{"formula": "Co₃PdNi₂(11-20) surface", "sg": "P-6m2", "case": "film thickness 5.1 Å", "xc": "PET-OMat-S (machine-learned potential)", "surface energy per unit area [J/m²]": 2.09}
{"formula": "Na₂AgAuTe₂(11-20) surface", "sg": "P-6m2", "case": "film thickness 7.0 Å", "xc": "MACE-MPA-0 (machine-learned potential)", "surface energy per unit area [J/m²]": 0.28}
{"formula": "hexagonal ZrPt₃(0001) surface", "case": "film thickness 20.8 Å", "xc": "SG4", "remark": "doubtful: it includes the strain energy of another functional's geometry", "surface energy per unit area [J/m²]": 2.19}
{"formula": "BaIn₄Sb₂(010) surface", "sg": "C2/m", "case": "film thickness 7.6 Å", "xc": "GGA-PBEsol", "surface energy per unit area [J/m²]": 0.42}
{"formula": "ZrAu₃(100) surface", "sg": "Pmmn", "case": "film thickness 4.8 Å", "xc": "MACE-MPA-0 (machine-learned potential)", "surface energy per unit area [J/m²]": 0.91}
{"formula": "PtAg(010) surface", "sg": "Pmmn", "case": "film thickness 7.1 Å", "xc": "EAM (force field)", "surface energy per unit area [J/m²]": 1.53}
{"formula": "Sc₃CoGa₃Sn₂(10-10) surface", "sg": "P-62m", "case": "film thickness 6.0 Å", "xc": "MACE-MPA-0 (machine-learned potential)", "surface energy per unit area [J/m²]": 0.85}
{"formula": "Au₃Ag₂CuIn₂(010) surface", "sg": "Cm", "case": "film thickness 4.5 Å", "xc": "GGA-PBEsol", "surface energy per unit area [J/m²]": 0.91}
{"formula": "HfTi5Ga6", "sg": "Immm", "case": "(001) surface, 6.0 Å film", "xc": "r²SCAN", "surface energy per unit area [J/m²]": 1.67}
{"formula": "hafnium lead carbide MAX phase(11-20) surface", "case": "film thickness 6.7 Å", "xc": "r²SCAN", "surface energy per unit area [J/m²]": 1.98}
{"formula": "InAl₂As₃(100) surface", "sg": "Pmn2₁", "case": "film thickness 6.2 Å", "xc": "rev-vdW-DF2", "remark": "doubtful: it includes the strain energy of another functional's geometry", "surface energy per unit area [J/m²]": 0.80}
{"formula": "Zr2RhNi6", "sg": "C2/m", "case": "(001) surface, 12.0 Å film", "xc": "GGA-PBEsol", "surface energy per unit area [J/m²]": 2.45}